| Compound | Symmetry | Theory | Result |
|---|---|---|---|
| monoclinic La3CuAl | C2/m, No. 12 | DFT (r2SCAN) | electrons per atom (filled shells, La 5d) 2.3; band centre from the Fermi level (filled shells, La 5d) -1.34 eV; electrons per atom (filled shells, La 4f) 0.1; band centre from the Fermi level (filled shells, La 4f) -1.08 eV; electrons per atom (filled shells, Cu 3d) 9.7; band centre from the Fermi level (filled shells, Cu 3d) -3.22 eV |
| hexagonal ZrMnSn | P63/mmc, No. 194 | DFT (r2SCAN) | electrons per atom (filled shells, Zr 4d) 3.3; band centre from the Fermi level (filled shells, Zr 4d) -1.86 eV; electrons per atom (filled shells, Mn 3d) 5.6; band centre from the Fermi level (filled shells, Mn 3d) -2.95 eV; electrons per atom (filled shells, Sn 5s) 1.4; band centre from the Fermi level (filled shells, Sn 5s) -8.25 eV |
| Ba3Ag2 | I4/mmm | r2SCAN+rVV10 | electrons per atom (filled shells, Ba 5p) 6.0; band centre from the Fermi level (filled shells, Ba 5p) -14.43 eV; electrons per atom (filled shells, Ag 4d) 9.9; band centre from the Fermi level (filled shells, Ag 4d) -4.91 eV |
| orthorhombic Mg2InSn2 | Cmmm, No. 65 | DFT (r2SCAN) | electrons per atom (filled shells, Sn 5p) 3.2; band centre from the Fermi level (filled shells, Sn 5p) -2.83 eV |
| rhombohedral Rb3K2AuBi2 | R-3m, No. 166 | r2SCAN+rVV10 | electrons per atom (filled shells, Bi 6s) 1.8; band centre from the valence band top (filled shells, Bi 6s) -9.73 eV; electrons per atom (filled shells, Bi 6p) 4.5; band centre from the valence band top (filled shells, Bi 6p) -0.87 eV |
| LaTaNbIr2 | I-4m2 | DFT (r2SCAN) | electrons per atom (filled shells, La 5d) 2.2; band centre from the Fermi level (filled shells, La 5d) -2.39 eV; electrons per atom (filled shells, La 4f) 0.2; band centre from the Fermi level (filled shells, La 4f) -2.07 eV; electrons per atom (filled shells, Ta 5d) 3.9; band centre from the Fermi level (filled shells, Ta 5d) -2.99 eV |
| RbMnP2O7 | P21/c | r2SCAN+U | electrons per atom (filled shells, O 2p) 5.1; band centre from the valence band top (filled shells, O 2p) -3.26 eV |
| monoclinic C10H8MnO6 | C2/c, No. 15 | r2SCAN+rVV10 | electrons per atom (filled shells, O 2p) 4.5; band centre from the valence band top (filled shells, O 2p) -4.84 eV |
| C17H17NO5 | P-1 | r2SCAN+rVV10 | electrons per atom (filled shells, C 2p) 2.7; band centre from the valence band top (filled shells, C 2p) -4.84 eV; electrons per atom (filled shells, H 1s) 0.7; band centre from the valence band top (filled shells, H 1s) -5.21 eV; electrons per atom (filled shells, O 2p) 4.5; band centre from the valence band top (filled shells, O 2p) -3.61 eV |
| orthorhombic Mg2Zn3Ga3 | Pmmm, No. 47 | DFT (r2SCAN) | electrons per atom (filled shells, Zn 3d) 10; band centre from the Fermi level (filled shells, Zn 3d) -7.76 eV; electrons per atom (filled shells, Ga 4s) 1.5; band centre from the Fermi level (filled shells, Ga 4s) -6.19 eV; electrons per atom (filled shells, Ga 4p) 2.9; band centre from the Fermi level (filled shells, Ga 4p) -3.61 eV |
| triclinic RbTlZn2Cl8 | P-1, No. 2 | r2SCAN+rVV10 | electrons per atom (filled shells, Rb 4p) 6.0; band centre from the valence band top (filled shells, Rb 4p) -8.66 eV; electrons per atom (filled shells, Tl 6s) 1.1; band centre from the valence band top (filled shells, Tl 6s) -5.80 eV; electrons per atom (filled shells, Tl 6p) 1.3; electrons per atom (filled shells, Zn 3d) 10 |
| tetragonal CuInBr4 | P-42c, No. 112 | r2SCAN+rVV10 | electrons per atom (filled shells, Cu 3d) 9.9; band centre from the valence band top (filled shells, Cu 3d) -0.56 eV; electrons per atom (filled shells, In 5s) 0.9; band centre from the valence band top (filled shells, In 5s) -7.21 eV; electrons per atom (filled shells, In 5p) 1.4; electrons per atom (filled shells, Br 4p) 5.4 |